crystal, case, method, remark, energy to split into adsorbed clusters of 3 and 2 atoms [eV]
"a 5-atom Rh cluster on Si(111), with one CH3 on each top Si atom", "lowest form found, unreacted with the surface", r2SCAN+rVV10, this method missed its lab check; may include a change of the surface itself; rests on an intact structure that is metastable against reacting with the surface, 3.75
NiAl(110)-supported Mo_5 cluster (bare support), "lowest-energy structure found, unreacted with the surface", r2SCAN+rVV10, this method missed its lab check; rests on an intact structure that is metastable against reacting with the surface, 1.49
ruthenium cluster (n = 5) on a monolayer WS2 support, "lowest-energy structure found, unreacted with the surface", r2SCAN+rVV10, this method missed its lab check; rests on an intact structure that is metastable against reacting with the surface, 3.43